- IrCo, film, in (001) orientation,, thickness ≈ 9 Å, indexed as {311} in the underlying cubic cell, Pt substituted for the outermost Ir: PBEsol mean distance to the nearest neighbour 2.532 Å, height between the outermost atoms 7.492 Å, distance from a replaced site to the nearest atom of the rest of the film 2.513 Å
- Hf<sub>4</sub>AuCu (#12), (1 0 0) slab, 11.4 Å thick: PBE mean distance to the nearest neighbour 2.840 Å, distance between the film's outermost nuclei 9.274 Å, shortest distance between two atoms 2.764 Å
- baddeleyite-type HfO<sub>2</sub>, (0 0 1) slab, 7.9 Å thick: PBE mean distance to the nearest neighbour 2.001 Å, distance between the film's outermost nuclei 7.276 Å, shortest distance between two atoms 1.980 Å
- hcp Ru (P63/mmc), (10-10) surface, 18.8 Å film: PBE mean distance to the nearest neighbour 2.646 Å, distance between the film's outermost nuclei 17.08 Å, shortest distance between two atoms 2.618 Å
- InBi, film, in (100) orientation,, t ≈ 10 Å, outermost Bi atoms replaced with As: PBE mean distance to the nearest neighbour 2.849 Å, height between the outermost atoms 7.034 Å, distance from a replaced site to the nearest atom of the rest of the film 2.750 Å
- NaTl-type LiCd (#227), (1 1 1) slab, 15.5 Å thick: PBE mean distance to the nearest neighbour 2.849 Å, distance between the film's outermost nuclei 14.29 Å, shortest distance between two atoms 2.812 Å
- MnCoS2 (P-3m1), (10-10) surface, 11.3 Å film: PBEsol mean distance to the nearest neighbour 2.239 Å, distance between the film's outermost nuclei 10.26 Å, shortest distance between two atoms 2.179 Å
- AuInSn<sub>2</sub> (#123), (1 1 0) slab, 4.8 Å thick: PBEsol mean distance to the nearest neighbour 2.994 Å, distance between the film's outermost nuclei 2.550 Å, shortest distance between two atoms 2.879 Å
- HfNiSi2 (Pmn21), (100) surface, 5.7 Å film: PBEsol mean distance to the nearest neighbour 2.425 Å, distance between the film's outermost nuclei 4.138 Å, shortest distance between two atoms 2.286 Å
- CdPbSTe (#160), (11-20) slab, 8.4 Å thick: r²SCAN mean distance to the nearest neighbour 2.655 Å, distance between the film's outermost nuclei 7.679 Å, shortest distance between two atoms 2.540 Å
- ordered AlP<sub>0.5</sub>As<sub>0.5</sub> (#160), (11-20) slab, 9.9 Å thick: PBE mean distance to the nearest neighbour 2.383 Å, distance between the film's outermost nuclei 8.552 Å, shortest distance between two atoms 2.330 Å
- Th2S3-type Ti<sub>2</sub>O<sub>3</sub> (#62), (0 0 1) slab, 12.3 Å thick: PBE mean distance to the nearest neighbour 2.003 Å, distance between the film's outermost nuclei 11.44 Å, shortest distance between two atoms 1.849 Å
- ordered Co<sub>2</sub>Hf<sub>0.5</sub>Zr<sub>0.5</sub>Si<sub>2</sub> (#12), (0 1 0) slab, 3.7 Å thick: PBEsol mean distance to the nearest neighbour 2.310 Å, distance between the film's outermost nuclei 2.488 Å, shortest distance between two atoms 2.214 Å
- ordered W<sub>0.5</sub>Mo<sub>0.5</sub>GeSi (#99), (1 1 0) slab, 4.6 Å thick: PBE mean distance to the nearest neighbour 2.550 Å, distance between the film's outermost nuclei 3.178 Å, shortest distance between two atoms 2.500 Å
- GaNbO<sub>4</sub> (#12), (1 1 0) slab, 10.8 Å thick: PBEsol mean distance to the nearest neighbour 1.866 Å, distance between the film's outermost nuclei 9.839 Å, shortest distance between two atoms 1.800 Å
- Pb<sub>2</sub>SnSe<sub>3</sub> (#71), (1 0 0) slab, 4.3 Å thick: r²SCAN mean distance to the nearest neighbour 2.778 Å, distance between the film's outermost nuclei 2.095 Å, shortest distance between two atoms 2.732 Å
- C54 TiSi<sub>2</sub>, (0 0 1) slab, 6.4 Å thick: PBEsol mean distance to the nearest neighbour 2.535 Å, distance between the film's outermost nuclei 4.309 Å, shortest distance between two atoms 2.518 Å
- zinc-blende ZnSe, (1 1 0) slab, 10.0 Å thick: PBEsol mean distance to the nearest neighbour 2.402 Å, distance between the film's outermost nuclei 8.307 Å, shortest distance between two atoms 2.376 Å
- RhNi2Al3 (C2/m), (001) surface, 6.2 Å film: PBEsol mean distance to the nearest neighbour 2.463 Å, distance between the film's outermost nuclei 4.292 Å, shortest distance between two atoms 2.388 Å
- ZrAsBr (#156), two-dimensional crystal, 3 monolayers: PBE+D3(BJ) mean distance to the nearest neighbour 2.686 Å, height between the outermost atoms 15.75 Å, mean spacing of the layers 6.233 Å
- ordered Ga<sub>0.25</sub>Al<sub>0.75</sub> (#12), (0 1 0) slab, 8.8 Å thick: PBE mean distance to the nearest neighbour 2.793 Å, distance between the film's outermost nuclei 7.436 Å, shortest distance between two atoms 2.772 Å
- NbWS<sub>2</sub>Se<sub>2</sub> (#8), two-dimensional crystal, 4 monolayers: PBE+D3(BJ) mean distance to the nearest neighbour 2.461 Å, height between the outermost atoms 21.42 Å, mean spacing of the layers 6.043 Å
- MgSiO<sub>3</sub> (#12), (1 0 0) slab, 10.3 Å thick: PBEsol mean distance to the nearest neighbour 1.774 Å, distance between the film's outermost nuclei 9.232 Å, shortest distance between two atoms 1.625 Å
- ordered PbS<sub>0.5</sub>Se<sub>0.5</sub> (#166), (11-20) slab, 8.6 Å thick: PBE mean distance to the nearest neighbour 2.790 Å, distance between the film's outermost nuclei 6.491 Å, shortest distance between two atoms 2.750 Å
- NbVO<sub>5</sub> (#8), (0 1 0) slab, 5.6 Å thick: PBEsol mean distance to the nearest neighbour 1.732 Å, distance between the film's outermost nuclei 4.973 Å, shortest distance between two atoms 1.594 Å
- Zn, (10-10) film, about 11 Å thick, with Pb for the outermost Zn: PBEsol mean distance to the nearest neighbour 2.586 Å, height between the outermost atoms 10.82 Å, distance from a replaced site to the nearest atom of the rest of the film 3.301 Å
- LaCu<sub>2</sub>In, film, in (110) orientation,, t ≈ 7 Å, outermost In atoms replaced with Sc: PBEsol mean distance to the nearest neighbour 2.817 Å, height between the outermost atoms 4.998 Å, distance from a replaced site to the nearest atom of the rest of the film 2.854 Å
- ordered CdS<sub>0.4</sub>Se<sub>0.4</sub>Te<sub>0.2</sub> (#44), (1 0 0) slab, 4.3 Å thick: PBEsol mean distance to the nearest neighbour 2.522 Å, distance between the film's outermost nuclei 3.265 Å, shortest distance between two atoms 2.448 Å
- SnSSe (#11), two-dimensional crystal, 2 monolayers: r²SCAN+D3(BJ) mean distance to the nearest neighbour 2.615 Å, height between the outermost atoms 9.331 Å, mean spacing of the layers 6.138 Å
- Sr3CrN3 (P63/m), (0001) surface, 13.0 Å film: r²SCAN mean distance to the nearest neighbour 2.118 Å, distance between the film's outermost nuclei 10.43 Å, shortest distance between two atoms 1.728 Å
- rock-salt LuS (#225), (0 0 1) slab, 15.9 Å thick: PBEsol mean distance to the nearest neighbour 2.593 Å, distance between the film's outermost nuclei 13.61 Å, shortest distance between two atoms 2.500 Å
- ordered Sc<sub>0.75</sub>Al<sub>0.25</sub>N (#166), (11-20) slab, 7.8 Å thick: PBEsol mean distance to the nearest neighbour 2.067 Å, distance between the film's outermost nuclei 6.188 Å, shortest distance between two atoms 1.943 Å